Crystal & Symmetry & System & Theory & Remark & Result \\
\hline
the gas-phase dissociative electron attachment e⁻ + AlMe2(nBu) → AlMe2 + nBu⁻ & - & - & r2SCAN-D4//ωB97X-D3(BJ) & not checked against measurements & thermochemical threshold energy at 0 K 3.24 eV \\
the gas-phase reaction MoH2Cp2 + SiF(OSiH3)3 → MoHCp2F + SiH(OSiH3)3 & - & second reactant: a molecular model of a fluoride; surface modeled: silica & transition-state theory with Eckart tunneling on PBE0-D3(BJ)//ωB97X-D3(BJ) & not checked against measurements & log10 of the rate constant in cm³ molecule⁻¹ s⁻¹ (100 °C, high-pressure limit) -41.9; log10 of the rate constant in cm³ molecule⁻¹ s⁻¹ (200 °C, high-pressure limit) -36.5; log10 of the rate constant in cm³ molecule⁻¹ s⁻¹ (300 °C, high-pressure limit) -33.0; log10 of the rate constant in cm³ molecule⁻¹ s⁻¹ (400 °C, high-pressure limit) -30.5 \\
Ni & Fm$\bar{3}$m, No. 225 & silver impurity atom on the (111) facet, unreconstructed, with the A step (close-packed, with a square microfacet), on the vicinal (557) surface with terraces 12.0 Å wide, one Ag per 7.3 Å of step, with Ag in place of a step-edge Ni atom & GGA-PBEsol & converged only to about 0.04 eV & change in the work function from the clean surface's -0.06 eV \\
amorphous form of In$_2$O$_3$ & - & In atom (neighbours O at 2.06, 2.08, 2.11 and 2.16 Å; nearest metal In at 3.32 Å; 4.98 Å from the defect) at an O vacancy (charge +1; the missing O was bonded to 4 In; nearest metals In at 2.0 Å, In at 2.2 Å, In at 2.3 Å, In at 2.7 Å and In at 3.4 Å) & LAK on r2SCAN geometries & a learned potential made the glass; it may ionize in a larger cell; this form is never the stable one in HSE06 & net s spin on the atom (in its PAW sphere) 0.004 electrons; net p spin on the atom (in its PAW sphere) 0.002 electrons; net d spin on the atom (in its PAW sphere) 0.000 electrons \\
amorphous Si$_3$N$_4$ with 4.3×10¹⁴ cm⁻² NH$_2$ and 4.3×10¹⁴ cm⁻² NH & - & reaction N-H* + MoCl5 → N-MoCl4* + HCl at a full inhibitor layer of pivalic acid (bound by tBuCOOH + NH2* → C5H9O2* + NH3; 3.4 per nm²), 1.16 nm² cell, gas at 10 Pa & transition-state theory on optB88-vdW//r2SCAN+rVV10 & not checked against measurements; from a constrained structure, not a true saddle; its edge-sharing tetrahedra may be unusually reactive; one patch of a glass that a learned potential made; the final products' energy is unknown; the slab has a lower form; with estimated vibrations & log10 of the net rate per site in s⁻¹, ignoring competing reactions (250 °C) -51.4; log10 of the net rate per site in s⁻¹, ignoring competing reactions (400 °C) -40.4; log10 of the net rate per site in s⁻¹, ignoring competing reactions (550 °C) -33.4 \\
gas-phase ion-pair formation e⁻ + Cu(vtms) → Cu⁻ + SiMe3(vinyl)⁺ + e⁻ & - & vtms: vinyltrimethylsilane & B2GP-PLYP-D3(BJ)//ωB97X-D3(BJ) & not checked against measurements & thermochemical threshold energy at 0 K 8.49 eV \\
hydroxylated monoclinic ZrO2(-111), with 4.5 bridging OH per nm² & - & band of the O-H stretch of OH bonded to two Zr (the higher in wavenumber of 2 such; one mode per cell) at the reacting site after the step O-H* + MoO2Cl2 → O-MoO2Cl* + HCl, 1.3 nm² cell & rev-vdW-DF2 & not checked against measurements; the product may have lower forms & infrared intensity (per cell, field normal to the surface) 17 km/mol \\
alpha-Al$_2$O$_3$ & - & interstitial rhodium ($\mathrm{Rh_{i}}$), net spin 0 μB at charge +3 and 1 μB at charge +2, in a metastable form at charge +2 & HISS + one-dimensional multiphonon theory with HSE06 coupling & from an extrapolated curve; other routes probably dominate; such values missed their lab check badly, and real capture can be far faster & direct multiphonon capture cross-section at 300 K (electron capture at charge +3) 1.9e-24 cm² \\